Calculated properties

Task: estimate the r²SCAN result for Zr-doped Σ9 (221)[1-10] symmetric tilt grain boundary in bcc Mo (Mo-site substitution at the loosest site, GB area per solute 0.89 nm²) (remark: this method missed its lab check).
Answer: segregation energy from a substitutional site in bulk Mo (negative if bound) -1.49 eV